Computed values

compound & system & method & remark & log10 of the equilibrium fractional coverage by the intact molecule at 250 °C, ignoring reactions \\
\hline
amorphous SiO2 surface with an OH density of 4.1 nm⁻² & tricarbonyl(cycloheptatriene)molybdenum adsorbed on a full inhibitor layer of acetic acid (bound by AcOH + OH* → C2H3O2* + H2O; 3.4 per nm²), less one molecule per cell,, surface cell area 1.45 nm², p = 10 Pa & transition-state theory on optB88-vdW//r2SCAN+rVV10 & not checked against measurements; one patch of a glass that a learned potential made; the slab has a lower form; with estimated vibrations & -5.2 \\